Simulation summary

ωB97X-D3(BJ) gives the gas-phase ligand exchange ScH2Br + AlH3 → ScH3 + AlH2Br a Sc–Br bond distance (reacting bond, first reactant) of 2.44 Å, a BO_Mayer(Sc–Br) of the reacting bond in reactant 1 of 1.01, a net charge on the Sc atom in reactant 1 by Hirshfeld partitioning of 0.69 e, a R_Al–H (reacting bond in reactant 2) of 1.59 Å, a Mayer bond order of the second reactant's reacting aluminum–hydrogen bond of 0.95 and a Hirshfeld charge of the aluminum atom in the second reactant of 0.49 e.